Calculated properties

Compound	Space group	Method	Mean longitudinal optical phonon energy ħω_LO [meV]
Rb2HfTeO6	Fm-3m, #225	r2SCAN	71
lithium calcium oxide (Li2CaO2)	P-3m1, #164	r2SCAN	77